Task: estimate the MN15-L result for MnGaSn (space group I4/mmm) (spins ferromagnetic).
Answer: net magnetization 1.10 μB per atom

Task: estimate the PET-OMat-S (machine-learned potential) result for VIr2NbO8 (space group Cmm2).
Answer: frequency of the lowest Γ-point optical mode (negative values denote imaginary frequencies) 145.8 cm⁻¹

Task: estimate the MS-PBEl result for Mn2FePtPd2 (space group P4mm) (+3% uniaxial strain along [110]) (remark: not the ground state).
Answer: calculated band-gap energy 0.00 eV

Task: estimate the MACE-MPA-0 (machine-learned potential) result for Al3Ga4P6As (space group R3m) (remark: without LO-TO splitting).
Answer: maximum zone-center phonon frequency (no LO-TO splitting) 438 cm⁻¹

Task: estimate the AM05 result for NbCuCo (space group P6_3/mmc).
Answer: atomic volume 13.1 Å³/atom

Task: estimate the r2SCAN+SOC result for TiAg2Al (space group P4/mmm).
Answer: net magnetization 0.30 μB per atom

Task: estimate the DFT-PBEsol result for Hf3NbC2Si2 (space group P3m1).
Answer: calculated band-gap energy 0.00 eV

Q: What does r2SCAN+D3(BJ) give for SrIn2O4 (space group I4/mmm)?
A: The elastic stiffness constant C13 is 89.24 GPa, the elastic stiffness constant C33 is 325.4 GPa, the elastic stiffness constant C44 is 37.64 GPa, the Poisson's ratio (Hill) is 0.312, the longitudinal wave speed cL in a polycrystal is 5.622 km/s and the S-wave velocity of the polycrystalline material is 2.938 km/s.

Task: estimate the DFT-r2SCAN result for Mn4GaC2As (space group P-6m2) (at 3 GPa).
Answer: atomic volume 11.2 Å³/atom

Task: estimate the DFT-r2SCAN result for Tl2NaSmCl6 (space group Fm-3m).
Answer: DOS within ~0.2 eV of EF 0.834 states/eV per atom, spin polarization near EF 100 % and highest spin magnetic moment among all atomic sites 4.971 μB

Q: What does optB88-vdW give for RePd5 (space group Cmmm) (-2.4% biaxial strain in the (001) plane)?
A: The DOS within ~0.2 eV of EF is 0.991 states/eV per atom.

Q: What does DFT-r2SCAN give for Ti3HfC3 (space group Cmcm)?
A: The θD^el is 643.7 K.

Q: What does DFT-r2SCAN give for Cs2RbKCd4P4 (space group C2/m)?
A: The me* is 0.08 m₀.

Q: What does DFT-r2SCAN give for Be2Zn3S5 (space group R3m) (at 10 GPa)?
A: The ΔV/V0 is -9.241 %.

Task: estimate the DFT-r2SCAN result for MgGeO3 (space group Pnma) (on the lattice of MgSiO3).
Answer: ⟨dNN⟩ 1.851 angstrom and average of the 6 shortest interatomic distances from the Ge site 1.834 angstrom

Task: estimate the DFT-PBEsol result for WNi3 (space group P63/mmc).
Answer: atomic volume 11.5 Å³/atom